Simulation summary

formula; functional; remark; thermochemical threshold energy at 0 K [eV]
loss of S⁻ from CrS2 on gas-phase electron attachment to leave neutral CrS; ωB97M-V//ωB97X-D3(BJ); "not checked against measurements; unsure, as CCSD(T) disagrees; spin-contaminated"; 0.93
reaction GeH2(NH2)(g) + e⁻ → GeH(NH2)⁻(g) + H(g); CCSD(T)//ωB97X-D3(BJ); not checked against measurements; 1.54
the gas-phase ion-pair formation e⁻ + ZrEt4 → ZrEt3⁺ (rearranged) + C2H5⁻ + e⁻; B2GP-PLYP-D3(BJ)//ωB97X-D3(BJ); not checked against measurements; 8.21
O⁻ + RuO(OH)2⁺ ion-pair channel of gas-phase RuO2(OH)2 under electron impact; ωB97M-V//ωB97X-D3(BJ); "not checked against measurements; unsure, as CCSD(T) disagrees"; 11.64
gas-phase dissociative ionization e⁻ + SiMe2Ph → SiMe2⁺ + Ph + 2 e⁻; PBE0-D3(BJ)//ωB97X-D3(BJ); not checked against measurements; 10.88
gas-phase dissociative ionization e⁻ + MoOCl(OtBu) → MoO(OtBu) + Cl⁺ + 2 e⁻; ωB97M-V//ωB97X-D3(BJ); not checked against measurements; 17.36
gas-phase ion-pair formation e⁻ + InH3(OMe2) → InH2(OMe2)⁺ + H⁻ + e⁻; ωB97M-V//ωB97X-D3(BJ); not checked against measurements; 7.93
the gas-phase dissociative electron attachment e⁻ + HfCl2 → HfCl⁻ + Cl; ωB97M-V//ωB97X-D3(BJ); not checked against measurements; 4.93
the gas-phase dissociative ionization e⁻ + Si(O)H(OH) → SiO(OH)⁺ + H + 2 e⁻; PBE0-D3(BJ)//ωB97X-D3(BJ); not checked against measurements; 12.84
gas-phase dissociative ionization e⁻ + GeMe2F → GeMe2⁺ + F + 2 e⁻; PBE0-D3(BJ)//ωB97X-D3(BJ); not checked against measurements; 12.08
gas-phase dissociative electron attachment e⁻ + GeMeI3 → GeMeI2 + I⁻; PBE0-D3(BJ)//ωB97X-D3(BJ); not checked against measurements; -0.36
the gas-phase dissociative ionization e⁻ + AsHMe → AsMe⁺ + H + 2 e⁻; CCSD(T)//ωB97X-D3(BJ); not checked against measurements; 11.48